Simulation summary

With r²SCAN+rVV10, we obtain for the ligand transfer F* + B(CH3)3 → CH3* + BF(CH3)2, which hands CH3 to the added Al atom (originally bonded to 5 F) on α-AlF3(01-12) plus one AlF3 unit (simulation cell with a 1.92 nm² cross-section parallel to the surface) (remark: the saddle covers only a later part of the step) a C-Al distance at the transition state (a bond that the reaction forms) of 1.99 Å, a B-F distance at the transition state (a bond that the reaction forms) of 1.47 Å, a B-C distance at the transition state (a bond that the reaction breaks) of 2.15 Å, a F-Al distance at the transition state (a bond that the reaction breaks) of 1.90 Å and a lower bound on the transition state's imaginary frequency of 196 cm-1.